Calculated properties

bare Cu(111), bis(cyclopentadienyl)ruthenium adsorbed on a full inhibitor layer of ethanol (bound by EtOH → C2H5O* + ½ H2; 4.7 per nm²), 1.48 nm² cell by transition-state theory on optB88-vdW//r²SCAN+rVV10 (remark: not checked against measurements; the inhibitors move aside, over an unknown barrier; with estimated vibrations) -> Arrhenius activation energy of molecular desorption at 250 °C 0.59 eV, log10 of the rate constant for non-dissociative desorption in s⁻¹ at 150 °C 9.2, log10 of the rate constant for non-dissociative desorption in s⁻¹ at 250 °C 10.6, log10 of the rate constant for non-dissociative desorption in s⁻¹ at 350 °C 11.5